Task: estimate the r2SCAN meta-GGA result for Mn2Fe3Al3 [Immm, No. 71].
Answer: formation energy from the elements -0.18 eV per atom

Task: estimate the r2SCAN+rVV10 result for CsSbO3 [Ima2, No. 46] (no spin).
Answer: formation energy from the elements -1.67 eV per atom

Task: estimate the r2SCAN meta-GGA result for Mg7Pd2Ga2 [C2/m, No. 12].
Answer: formation energy from the elements -0.39 eV per atom

Task: estimate the r2SCAN+rVV10 result for Dy2(CN2)NBr [Cmmm, No. 65].
Answer: formation energy from the elements -1.56 eV per atom

Q: What does r2SCAN meta-GGA give for PuNbO4 [C2/c, No. 15]?
A: The formation energy from the elements is -3.27 eV per atom.

Task: estimate the r2SCAN meta-GGA result for AgZnGaS3 [Cc].
Answer: formation energy from the elements -0.73 eV per atom

Task: estimate the r2SCAN+rVV10 result for Cu2CdSnS4 [Pmn21].
Answer: formation energy from the elements -0.52 eV per atom

Task: estimate the r2SCAN meta-GGA result for Cd4In2O7 [P63/mmc, No. 194].
Answer: formation energy from the elements -1.40 eV per atom

Q: What does r2SCAN meta-GGA give for AgHg2InTe4 [I-42m, No. 121]?
A: The formation energy from the elements is -0.29 eV per atom.

Task: estimate the r2SCAN meta-GGA result for Zr6ON2 [Pnnm].
Answer: formation energy from the elements -1.55 eV per atom

Q: What does DFT (PBEsol) give for YIn2Sn [P4/mmm]?
A: The formation energy from the elements is -0.51 eV per atom.

Task: estimate the r2SCAN meta-GGA result for Ni4SiB [P21/m, No. 11].
Answer: formation energy from the elements -0.36 eV per atom